First-principles data

1. Au6Zn8In (R-3): r2SCAN meta-GGA (remark: metallic, and in good metals electrons carry most of the heat) Pugh's ratio B/G 4.65, speed of sound (longitudinal) 3.46 km/s, shear sound velocity 1.41 km/s, Debye velocity 1.60 km/s, Debye temperature 182 K, minimum lattice contribution to the thermal conductivity 0.51 W m-1 K-1
2. TiW4B6 (Cmmm): r2SCAN meta-GGA (remark: metallic, and in good metals electrons carry most of the heat) Pugh's ratio B/G 1.51, speed of sound (longitudinal) 6.98 km/s, shear sound velocity 4.14 km/s, Debye velocity 4.58 km/s, Debye temperature 637 K, minimum lattice contribution to the thermal conductivity 1.9 W m-1 K-1
3. ScCrF6 (Fm-3m): r²SCAN+U Pugh's ratio B/G 2.15, speed of sound (longitudinal) 7.80 km/s, shear sound velocity 4.18 km/s, Debye velocity 4.66 km/s, Debye temperature 563 K, minimum lattice contribution to the thermal conductivity 1.5 W m-1 K-1
4. Ta2W2O11 (R-3m): r²SCAN+rVV10 Pugh's ratio B/G 2.25, speed of sound (longitudinal) 3.80 km/s, shear sound velocity 2.01 km/s, Debye velocity 2.24 km/s, Debye temperature 269 K, minimum lattice contribution to the thermal conductivity 0.71 W m-1 K-1
5. TaVFe2 (P4/mmm): r2SCAN meta-GGA (remark: metallic, and in good metals electrons carry most of the heat) Pugh's ratio B/G 2.05, speed of sound (longitudinal) 4.75 km/s, shear sound velocity 2.58 km/s, Debye velocity 2.88 km/s, Debye temperature 360 K, minimum lattice contribution to the thermal conductivity 0.97 W m-1 K-1
6. LaAgSe2 (P212121): r²SCAN+rVV10 Pugh's ratio B/G 2.57, speed of sound (longitudinal) 3.52 km/s, shear sound velocity 1.78 km/s, Debye velocity 2.00 km/s, Debye temperature 198 K, minimum lattice contribution to the thermal conductivity 0.44 W m-1 K-1
7. Li2Nd2Ge3 (Cmcm): r2SCAN meta-GGA (remark: metallic, and in good metals electrons carry most of the heat) Pugh's ratio B/G 1.30, speed of sound (longitudinal) 4.74 km/s, shear sound velocity 2.92 km/s, Debye velocity 3.22 km/s, Debye temperature 350 K, minimum lattice contribution to the thermal conductivity 0.78 W m-1 K-1
8. La2Rh4Ge3Sb (P-4m2): r2SCAN meta-GGA (remark: metallic, and in good metals electrons carry most of the heat) Pugh's ratio B/G 2.83, speed of sound (longitudinal) 4.76 km/s, shear sound velocity 2.33 km/s, Debye velocity 2.62 km/s, Debye temperature 291 K, minimum lattice contribution to the thermal conductivity 0.73 W m-1 K-1
9. TiAu4Al (Cmmm): r2SCAN meta-GGA (remark: metallic, and in good metals electrons carry most of the heat) Pugh's ratio B/G 3.51, speed of sound (longitudinal) 3.96 km/s, shear sound velocity 1.80 km/s, Debye velocity 2.03 km/s, Debye temperature 237 K, minimum lattice contribution to the thermal conductivity 0.65 W m-1 K-1
10. V2OF5 (P1): r²SCAN+U Pugh's ratio B/G 0.68, speed of sound (longitudinal) 4.93 km/s, shear sound velocity 3.47 km/s, Debye velocity 3.77 km/s, Debye temperature 482 K, minimum lattice contribution to the thermal conductivity 1.2 W m-1 K-1
11. CaYIr4Ge4 (P4/mmm): r2SCAN meta-GGA (remark: metallic, and in good metals electrons carry most of the heat) Pugh's ratio B/G 1.83, speed of sound (longitudinal) 4.79 km/s, shear sound velocity 2.69 km/s, Debye velocity 2.99 km/s, Debye temperature 342 K, minimum lattice contribution to the thermal conductivity 0.83 W m-1 K-1
12. TaCoP (Pnma): r2SCAN meta-GGA (remark: metallic, and in good metals electrons carry most of the heat) Pugh's ratio B/G 1.97, speed of sound (longitudinal) 6.09 km/s, shear sound velocity 3.35 km/s, Debye velocity 3.74 km/s, Debye temperature 479 K, minimum lattice contribution to the thermal conductivity 1.3 W m-1 K-1
13. Ta2Co3Au2 (R-3m): r2SCAN meta-GGA (remark: metallic, and in good metals electrons carry most of the heat) Pugh's ratio B/G 2.69, speed of sound (longitudinal) 4.21 km/s, shear sound velocity 2.10 km/s, Debye velocity 2.36 km/s, Debye temperature 284 K, minimum lattice contribution to the thermal conductivity 0.77 W m-1 K-1
14. SrRh12B6 (R-3m): r2SCAN meta-GGA (remark: metallic, and in good metals electrons carry most of the heat) Pugh's ratio B/G 2.58, speed of sound (longitudinal) 5.94 km/s, shear sound velocity 3.00 km/s, Debye velocity 3.37 km/s, Debye temperature 430 K, minimum lattice contribution to the thermal conductivity 1.2 W m-1 K-1
15. Ti4Zn3In (P4/mmm): r2SCAN meta-GGA (remark: metallic, and in good metals electrons carry most of the heat) Pugh's ratio B/G 1.59, speed of sound (longitudinal) 5.65 km/s, shear sound velocity 3.30 km/s, Debye velocity 3.66 km/s, Debye temperature 430 K, minimum lattice contribution to the thermal conductivity 1.1 W m-1 K-1
16. zinc orthotellurate (Zn3TeO6) (R3): r2SCAN meta-GGA Pugh's ratio B/G 3.22, speed of sound (longitudinal) 6.08 km/s, shear sound velocity 2.85 km/s, Debye velocity 3.21 km/s, Debye temperature 433 K, minimum lattice contribution to the thermal conductivity 1.3 W m-1 K-1